DFT results

DFT (PBEsol) predicts that a 2D sheet of CaI₂ (calcium diiodide) [R3̄m] (4L) has an EA of 3.03 eV.
HSE06 hybrid DFT predicts that a (100) slab of NaAsS₂ [C2/c] (13.2 Å thick) has an EA of 3.20 eV.
HSE06+D3 predicts that a 2D sheet of AlAsSiS [P3m1] (number of layers: 1) (remark: doubtful) has an EA of 3.79 eV.
DFT (PBEsol) predicts that silicon incorporated on the carbon sublattice (Si_C) in a sheet of CoC₄N₂H₄Cl₂ (substituted fraction x = 1/8) (remark: doubtful: the cell isn't fully relaxed) has an EA of 4.14 eV.
DFT (PBEsol) predicts that a (010) slab of Ti₂GeO₆ [C2/c] (12.3 Å thick) has an EA of 3.40 eV.
HISS predicts that a (100) slab of In₄GaAs₂Sb₃ [Imm2] (8.9 Å thick) has an EA of 3.79 eV.
r2SCAN meta-GGA predicts that a (110) film of Ba2AuP (about 8 Å thick (on the ordered crystal's own axes), with Bi for the outermost P) has an EA of 2.96 eV.
HSE06+D3(BJ) gives a 2D sheet of PdGeSe₄ [P2/m] (number of layers: 1) an EA of 5.12 eV.
r2SCAN meta-GGA predicts that a (112̄0) slab of CsYbS₂ [R3̄m] (5.9 Å thick) (remark: 4f levels left out) has an EA of 1.80 eV.
r2SCAN meta-GGA predicts that a (010) slab of In₄AlAs₃Sb₂ [Cm] (8.7 Å thick) has an EA of 3.81 eV.
HSE12 gives a (100) slab of YInSe₃ [P2₁/m] (13.9 Å thick) an EA of 3.48 eV.
HISS+SOC gives a (010) slab of CsSnF₃ (cesium trifluorostannate) [Pnma] (6.8 Å thick) an EA of 1.45 eV.
BEEF-vdW gives a (112̄0) slab of AgInSeTe [R3m] (4.4 Å thick) an EA of 4.18 eV.
optPBE-vdW predicts that a 2D sheet of ZrW₂O₈ (zirconium tungstate) has an EA of 5.41 eV.
r2SCAN+SOC gives the (11-20) surface of BaSr2Mg2In2 [R-3m] (5.2 Å film) an EA of 2.69 eV.
HSE06 hybrid DFT predicts that a (001) slab of CoPSe (cobalt phosphoselenide) [Pbca] (5.5 Å thick) has an EA of 4.57 eV.
r2SCAN+rVV10 gives Re substituting for Mn in a sheet of MgMn2O8 (1 in 6) (remark: doubtful) an EA of 6.62 eV.
DFT (PBEsol) gives a (010) slab of SrCaZnAs₂ [Cmc2₁] (8.2 Å thick) an EA of 2.13 eV.
HSE06 hybrid DFT predicts that a (110) slab of Ta₂S₃ [P2₁/m] (11.4 Å thick) (remark: doubtful: this k-mesh is coarse for a metal) has an EA of 3.24 eV.
r2SCAN meta-GGA predicts that a (112̄0) slab of ordered K₁.₅Na₁.₅Bi [P3m1] (5.6 Å thick) has an EA of 2.07 eV.
DFT (PBEsol) gives a (112̄0) slab of ordered In₀.₅Ga₀.₅P [P3m1] (6.0 Å thick) an EA of 4.50 eV.
r2SCAN meta-GGA predicts that the (100) surface of MgZrN2 [Pnma] (9.6 Å film) has an EA of 2.09 eV.
PBEsol+D4+SOC predicts that a (100) slab of CsSrCl₃ (cesium strontium chloride) [P4/mbm] (11.6 Å thick) has an EA of 2.04 eV.
HSE06+D3 predicts that a 2D sheet of SrCdAsI [R3̄m] (2L) has an EA of 4.48 eV.